Simulation summary

crystal & space group & system & functional & remark & result \\
\hline
Hf & P63/mmc & Pd on Hf's site & RPBE on r2SCAN geometries & not checked against measurements & solution energy of Pd relative to bulk Pd -0.54 eV \\
glassy Ga$_2$O$_3$ & - & O atom (bonded to 3 Ga at 1.83 to 1.91 Å) (the 3rd highest in coupling of 5 such), defect-free, melt-quenched sample 5 & r2SCAN with semicore states & such values missed their lab check; a learned potential made the glass & ¹⁷O NMR quadrupolar coupling parameter C_Q 6.04 MHz \\
corundum (aluminum oxide) & - & calcium-germanium pair (CaAl–GeAl), charge-state-specific ground-state geometry & DD-r2SCAN & the supercell may bias an open shell's anisotropy; not checked against measurements & gradient of formation energy against tensile biaxial strain, (001) plane, charge +1, p-type limit (E$_F$ at VBM) -319 meV/%; lowest slope of formation energy vs. tensile strain among defect orientations, uniaxial stress along [100], charge +1, Fermi level at the valence band maximum -146 meV/%; upper limit over orientations of the formation energy vs. tensile strain slope, uniaxial stress along [100], charge +1, Fermi energy at the valence band edge -91 meV/% \\
amorphous In-Ga-O with In:Ga = 1:5 & - & Ga atom (bonded to 4 O; 3.96 Å from the defect) at an O vacancy (charge 0; the missing O was bonded to 1 In and 2 Ga; nearest metals Ga at 1.3 Å, Ga at 1.4 Å, In at 2.6 Å, Ga at 3.3 Å and In at 3.7 Å) & LAK on r2SCAN geometries & such values missed their lab check; a learned potential made the glass; the sign means little, as η is near 1 & gallium-71 quadrupolar coupling C_Q 15.5 MHz \\
a-In–Ga–Zn–O with cation ratio In:Ga:Zn = 5:1:3 & - & O atom (bonded to 1 In, 1 Ga and 2 Zn; 3.36 Å from the defect) at an O vacancy holding one H (charge +1; as H on metal; the missing O was bonded to 2 In and 2 Zn; nearest metals Zn at 1.9 Å, Zn at 2.0 Å, In at 2.2 Å, In at 2.4 Å and Ga at 3.3 Å) & r2SCAN & such values missed their lab check; a learned potential made the glass & ¹⁷O NMR quadrupolar coupling parameter C_Q -1.22 MHz; quadrupolar asymmetry parameter η$_Q$ 0.49 \\
yttrium-doped P6₃mc GaN with 1.39% substitution on the gallium sublattice (6.1×10²⁰ dopant atoms/cm³) & - & periodically repeated neutral dopants, lattice constants fixed at the undoped r2SCAN values, no SOC & LAK on r2SCAN geometries & the same calculation in HSE06 missed its lab check & calculated change in E$_g$ with doping (host-like valence edge to host-like conduction edge) 0.046 eV \\
amorphous Ga-Zn oxide (Ga:Zn = 2:1) & - & Zn atom (bonded to 4 O and 1 H; to 4 O without the defect; 2.10 Å from the defect) at interstitial H (charge -1; as H on metal; nearest metals Ga at 1.6 Å, Zn at 2.1 Å, Zn at 2.8 Å, Ga at 2.9 Å and Zn at 3.5 Å) & HSE06 on r2SCAN geometries & such values missed their lab check; a learned potential made the glass; usually not the lowest form at this charge; includes a lasting rearrangement of the glass & C_Q (e²qQ/h) of ⁶⁷Zn 38.9 MHz \\
Al$_3$InP$_4$ & P$\bar{4}$3m, No. 215 & chromium replacing aluminum (CrAl), ordered alloy & HSE06 & this method missed its lab check on levels & 300 K emission peak width (FWHM) for capture of a VBM hole by the -1 charge state 0.26 eV \\
Si$_{0.5}$Ge$_{0.5}$(100)-2×1 passivated with one hydrogen atom per dimer atom & - & recoil ejection of Ge from the surface, kick along the outward normal to Ge, 3 Ge-Ge and 1 Ge-Si bonds to the surface, 2.66 Å below the highest atom, 1.22 nm² cell at 0 K, one trajectory at 11.21 eV recoil & r2SCAN molecular dynamics & - & outward normal displacement of Ge at t = 9.7 fs 0.52 angstrom; outward normal displacement of Ge at t = 20.75 fs 1.05 angstrom; outward normal displacement of Ge at t = 32.67 fs 1.57 angstrom; outward normal displacement of Ge at t = 43.49 fs 2.00 angstrom; outward normal displacement of Ge at t = 56.69 fs 2.51 angstrom; outward normal displacement of Ge at t = 72.09 fs 3.06 angstrom \\
(101)-oriented alpha-cristobalite SiO$_2$ with a silanol number of 4.9 OH/nm2 (all single silanols) & - & reaction O-Zr(MeCp)2(OMe)* + H2O → O-Zr(MeCp)2(OH)* + MeOH (co-reactant's ligand exchange; following O-H* + Zr(MeCp)2Me(OMe) → O-Zr(MeCp)2(OMe)* + CH4; the grafted Zr is bonded to one O of the surface), calculated in a cell of 1.63 square nanometers & transition-state theory on r2SCAN+rVV10 & this method missed its lab check on barriers; a higher saddle may lie on the way & log10 of the gas-surface reaction rate per available site (s⁻¹) at a reactant partial pressure of 1 Torr and 100 °C -1.8; log10 of the gas-surface reaction rate per available site (s⁻¹) at a reactant partial pressure of 1 Torr and 200 °C -1.1; log10 of the gas-surface reaction rate per available site (s⁻¹) at a reactant partial pressure of 1 Torr and 300 °C -0.6; log10 of the gas-surface reaction rate per available site (s⁻¹) at a reactant partial pressure of 1 Torr and 400 °C -0.2; lg(k/s⁻¹) for passage over the barrier from the adsorbed state at 100 °C 2.7; lg(k/s⁻¹) for passage over the barrier from the adsorbed state at 200 °C 4.6 \\
porous organosilicate glass (SiCOH) with a CH3:Si ratio of 2:3 (Si$_{27}$C$_{18}$O$_{45}$H$_{54}$ model) & - & reaction Si-O + H2S → Si-SH + H-O of one molecule with one Si-O bond, minimum encountered when sampling such bonds & r2SCAN on r2SCAN+rVV10 geometries & the same calculation in r2SCAN+rVV10 missed its lab check on reaction energies; the glass is a bond-switching model & E(product) − E(empty glass) − E(free molecule) 0.36 eV \\
single Fe adatom on clean NiAl(110) & - & - & r2SCAN+rVV10 & - & shortest interatomic distance to Ni at the top of the lowest hopping barrier 2.21 angstrom; h$_{TS}$ of the easiest hop (zero at the clean surface's outermost atom) 1.73 angstrom; Bader charge at the transition state for the most favourable hop -0.06 e; adatom spin moment magnitude (Hirshfeld) at the lowest-barrier hopping saddle point 3.27 μ_B \\
amorphous HfO2 with 6.7 F per nm² & - & Zr atom (bonded to 4 Cl, and to 2 F of the surface) of intact adsorbed ZrCl4, coverage 0.84 per nm² & r2SCAN+rVV10 & one small patch, and a learned potential made the glass; the surface is metastable, as it has a lower form; a bond of the surface opens & shortest Zr-Cl bond distance 2.33 angstrom; longest Zr–Cl bond length 2.60 angstrom; min. Zr-F bond length (to surface) 2.07 angstrom; max. Zr-F bond length (adsorbate-substrate) 2.12 angstrom; z coordinate relative to the highest non-hydrogen atom of the slab without adsorbate -0.2 angstrom \\
interstitial H near the interface of Si3N4 on GaN(1-100) & - & 3.4 Å into the amorphous Si3N4 from interface 2, bonded to 1 N at charge +1, bonded to 1 Si at charge -1 & TASK & one site in one model; a metastable level in HSE06; the H stays a proton, with its electrons on the stack's own atoms; the same calculation in HSE06 missed its lab check & ε(0/-1) − E$_{VBM}$, GaN 2.22 eV \\
a-InGaZnO$_4$ terminated by OH at an areal density of 6.9 nm⁻² & - & band of the O-H stretch of weakly hydrogen-bonded OH bonded to Ga (one mode per cell) at the reacting site before the step O-SiH2(NHtBu)* + H2O → O-SiH2(OH)* + tBuNH2 (earlier: SiH2(NHtBu)2 binds at O-H and loses NHtBu as tBuNH2), cell covering 1.2 square nanometres & r2SCAN+rVV10 & such values missed their lab check in r2SCAN+rVV10; one small patch, and a learned potential made the glass; rough for a hydrogen-bonded group & anharmonic frequency (Morse estimate) 3630 cm^-1 \\
Rh(CH2CHCHCH)Cp adsorbed on Rh(100) & - & - & optB88-vdW//rev-vdW-DF2 & the same calculation in rev-vdW-DF2 missed its lab check; an adsorbate's ring lies on the surface, and has nearly left its metal & E$_f$ [reference phases: Rh(s), CH$_4$(g), H$_2$(g)] 7.24 eV \\
monoclinic zirconium dioxide & - & gallium-niobium pair (GaZr–NbZr), charge-state-specific ground-state geometry & HSE06 & its two charges lie on unlike sites or axes; not checked against measurements & (-1/0) thermodynamic transition level above the valence band edge 4.13 eV; pressure derivative of the (0/-1) level position above the valence-band maximum 12 meV/GPa; shift per unit pressure of the (0/-1) trap depth measured from the conduction band edge, E$_C$ − E$_T$ -16 meV/GPa \\
O-transfer step from adsorbed CF$_3$C(O)$_2$CC(CF$_3$)O to the Ir(100) surface, CF$_3$C(O)$_2$CC(CF$_3$)O* → CF$_3$C(O)CC(CF$_3$)O* + O* & - & - & optB88-vdW//rev-vdW-DF2 & the same calculation in rev-vdW-DF2 missed its lab check & activation barrier relative to the adsorbed reactant 0.21 eV \\
Rh interstitial in a-TiO$_2$ & - & q = +2, midgap Fermi level, mean over the most stable site in each supercell & DD-PBE0 on r2SCAN geometries & not checked against measurements; a learned potential made the glass & E$_{sol}$ vs. isolated Rh atom -4.91 eV \\
germanium-I & - & substitutional gold atom (AuGe), charge-state-specific ground-state geometry & r2SCAN & the spin is unsure & lowest principal value of the defect elastic dipole, q = -1, Fermi energy at the valence-band maximum (expansion positive) -5.9 eV; intermediate principal value of the force dipole tensor (elastic dipole, positive for dilation of the crystal) in the -1 charge state, E$_F$ at the valence band top 5.8 eV; most positive principal value of the elastic dipole tensor for charge state -1, Fermi level pinned at the VBM (positive for an expansive defect) 5.8 eV \\
clean (100) facet of TiN & - & ordered monolayer of the carboxylic acid C7H5F9O2 (R-COOH → RCOO* + ½ H2, R = 1H,1H,2H,2H-perfluorohexyl), 3.2 molecules/nm², 2 per cell & optB88-vdW on rev-vdW-DF2 geometries & not checked against measurements & SAM formation energy per molecule vs the unfunctionalized surface and gas-phase precursor (negative if exothermic) -3.04 eV \\
GaN & P63mc & recoiling N atom, wurtzite structure, bonded to 4 Ga, 192-atom cell at 0 K, kicked about 3° off [11-20], 38° from pointing at a bonded neighbour, on a line that passes 0.2 Å from the N atom 3.2 Å ahead & r2SCAN molecular dynamics & - & maximum excursion d$_{max}$ of the primary knock-on atom (PKA) following a recoil of 11.9 eV 1.87 angstrom; maximum excursion d$_{max}$ of the primary knock-on atom (PKA) following a recoil of 15.7 eV 2.79 angstrom; maximum excursion d$_{max}$ of the primary knock-on atom (PKA) following a recoil of 17.2 eV 3.48 angstrom \\
reaction Al(N(CH3)2)3* → Al(N(CH3)2)2* + N(CH3)2* on Al-terminated RuAl(100) precovered with 1.9 dmbd per nm² & - & 1.61 nm² cell, dmbd: 2,3-dimethylbutadiene & rev-vdW-DF2 & this method missed its lab check on clean surfaces' barriers; the layer rearranges into a higher form than its reference, and a lower one may exist; it binds differently on the clean surface & ΔΔE_TS (covered − clean, each vs. gas phase) 2.93 eV \\
a-In–Ga–Zn–O with cation ratio In:Ga:Zn = 2:3:1 & - & Ga atom (bonded to 4 O at 1.84 to 1.87 Å), defect-free, melt-quenched sample 4 & LAK on r2SCAN geometries & such values missed their lab check; a learned potential made the glass & gallium-71 quadrupolar coupling C_Q 7.9 MHz \\
Ga-As cleavage by aqueous acetic acid in a Ga(OH)$_2$(H$_2$O)-AsH$_2$ cluster representing GaAs & - & 3 additional explicit H₂O, etchant at 1 mol L⁻¹, path starting with binding of the new group at the metal center & LC-ωPBE-D3(BJ)/SMD//B3LYP-D4 & this method missed its lab check; the change with temperature is unreliable; the metal has fewer neighbors than in many solids, so may react far more easily than its film; the metal may hold too few waters; ωB97M-V's barriers on metals are below measured ones & per-bond log10 TST rate (rate in s⁻¹) for 1 M etchant at T = 80 °C 3.8 \\
step SiH$_3$SiH$_2$SiH$_2$* → SiH$_2$SiH$_2$* + SiH$_3$* on the tetragonal polymorph of MoSi$_2$, (110) facet, Mo/Si-terminated & - & - & harmonic transition-state theory on r2SCAN+rVV10//rev-vdW-DF2 & the same calculation in rev-vdW-DF2 missed its lab check on barriers & log10 of the reverse rate constant in s⁻¹ at 300 °C, per site at unit coverages 10.2 \\
bimolecular gas-phase exchange TaH$_2$(CH$_3$O)$_3$ + AlH$_3$ → TaH$_3$(CH$_3$O)$_2$ + AlH$_2$(CH$_3$O) & - & - & PW6B95-D3(BJ)//ωB97X-D3(BJ) & not checked against measurements; the saddle lies below the separated products & ΔH‡(298 K) relative to separated reactants on the singlet surface -119.0 kJ/mol \\
iodine transfer from cyclo[CH(SiI$_3$)CHCHCHCH]* to the Ni/Si-terminated NiSi(010) surface (axes b < a < c), giving cyclo[CH(SiI$_2$)CHCHCHCH]* + I* & - & - & harmonic transition-state theory on r2SCAN+rVV10//rev-vdW-DF2 & the same calculation in rev-vdW-DF2 missed its lab check on barriers; a bond is so stretched that an adsorbate may be little more than its pieces & log10 of the reverse rate constant in s⁻¹ at 300 °C, per site at unit coverages -6.7 \\
Co(CO)$_3$(NO)* ⟶ Co(CO)$_3$* + NO* on Al/Co-terminated CoAl(110) with a CH$_3$CH(CH$_2$)CH$_3$ areal density of 2.2 per nm² & - & 0.91 nm² of surface per periodic cell & harmonic transition-state theory on rev-vdW-DF2 & this method missed its lab check on clean surfaces' barriers; an adsorbed state may be short-lived; it may split as it lands; the layer rearranges into a higher form than its reference, and a lower one may exist; the barrier may be far too high, as the top wasn't joined to the reactant; no saddle, as the path falls straight to the products; may be too fast, as any rise to the separated fragments isn't counted & log10(k$_1$/s⁻¹), forward step, T = 200 °C 7.9; log10(k$_1$/s⁻¹), forward step, T = 300 °C 8.6; log10(k$_1$/s⁻¹), forward step, T = 400 °C 9.1 \\
an O vacancy near the interface of amorphous La2O3 on amorphous SiO2 & - & 1.2 Å into the amorphous SiO2 from interface 1, total charge 0, reaction: Si-Si + HF → Si-F + H-Si & r2SCAN+rVV10 & one path at one site in one model; may include a change elsewhere in the stack; not checked against measurements & ΔE$_{IS}$ vs. neutral site + HF(g) -0.73 eV; ΔE$_{TS}$ vs. neutral site + HF(g) 0.80 eV \\
gas-phase conversion of MoClF$_5$ to MoCl$_2$F$_4$ via protonolysis by HCl with release of HF & - & - & CCSD(T)//ωB97X-D3(BJ) & the same calculation in ωB97M-V missed its lab check on transition metals' reaction enthalpies & enthalpy change from reactants to products at 298 K 22.0 kJ/mol \\
the reaction N2H4* → 2 NH2* on Ru(0001) precovered with 1.9 chd per nm² & - & 1.59 nm² cell, chd: 1,3-cyclohexadiene & RPBE//rev-vdW-DF2 & - & activation barrier relative to the adsorbed reactant 0.25 eV; reverse E$_a$ relative to isolated adsorbed products 2.06 eV \\